{"compound": "gallium zinc oxide (amorphous, 2 Ga per 1 Zn)", "system": "Zn atom (bonded to 4 O; 2.63 Å from the defect) at interstitial H (charge +1; as a hydroxyl; nearest metals Ga at 2.5 Å, Zn at 2.6 Å, Ga at 3.2 Å, Zn at 3.3 Å and Ga at 3.3 Å)", "method": "HSE06 on r2SCAN geometries", "remark": "such values missed their lab check; a learned potential made the glass; includes a lasting rearrangement of the glass", "quadrupole coupling C_Q of ⁶⁷Zn [MHz]": 33.9}